At the vdW-DF-cx level, Ga4B2N4AsP (Cm) (remark: doubtful: it includes the strain energy of another functional's geometry) shows a formation energy referenced to the Imm2 phases of Ga₂BN₂P and Ga₂BN₂As of 1.761 meV per atom.